{"formula": "amorphous indium gallium zinc oxide with an atomic ratio of In:Ga:Zn = 3:2:1", "case": "Ga atom (bonded to 5 O; 3.19 Å from the defect) at interstitial H (charge -1; as a hydroxyl; nearest metals Ga at 2.4 Å, In at 2.8 Å, In at 3.0 Å, In at 3.2 Å and Ga at 3.2 Å)", "xc": "HSE06 on r2SCAN geometries", "remark": "such values missed their lab check; a learned potential made the glass; it may ionize in a larger cell; metals trap two of the electrons, and in HSE06 such forms are almost never as stable as charge +1; includes a lasting rearrangement of the glass; the sign means little, as η is near 1", "⁷¹Ga quadrupolar coupling constant C_Q [MHz]": -24.3}
{"formula": "amorphous oxide of Ga and Zn in the atomic ratio 1:1", "case": "Ga atom (bonded to 4 O; 2.40 Å from the defect) at interstitial H (charge +1; as a hydroxyl; nearest metals Ga at 2.4 Å, Zn at 2.6 Å, Zn at 2.9 Å, Ga at 3.2 Å and Zn at 3.2 Å)", "xc": "r²SCAN", "remark": "such values missed their lab check; a learned potential made the glass; includes a lasting rearrangement of the glass", "⁷¹Ga quadrupolar coupling constant C_Q [MHz]": -16.2, "electric field gradient asymmetry parameter": 0.27}